First-principles data

AgAuS2 (space group C2/m) by SevenNet-0 (machine-learned potential) (remark: without LO-TO splitting) → highest optical phonon frequency at Γ 290 cm^-1
TiTa2Ru4Al, (110) film, about 9 Å thick, with Ir for the outermost Al by SOGGA → electron work function 4.72 eV
Sc2HfP2 (space group P4/mbm), (101) facet, 12.7 Å film by HSE06 → calculated band gap 0.00 eV
MgZr3Co2 (space group P4/mmm), (110) facet, 8.6 Å film by PBEsol → magnetization M 0.00 μB/atom
ScAg11O18 (space group P1) by HSE06 → calculated largest gap near EF 1.652 eV, calculated energy gap between occupied and unoccupied states 1.652 eV
MnIr8 (space group I4/mmm), Ni_Ir center (next to 10 Ir and 2 Mn), 1 in 24 by PET-OMat-S (machine-learned potential) → energy of substitution 0.21 eV
ScSi2TaO8 (space group I-4), neutral O vacancy (site 1 of 2), 48-atom cell, from the pure elements by HSE06 → ΔEf 5.83 eV
Ba2YMoO6 (space group Fm-3m), Sc substituting for Y, 1 in 4 by PBEsol → energy of substitution -0.20 eV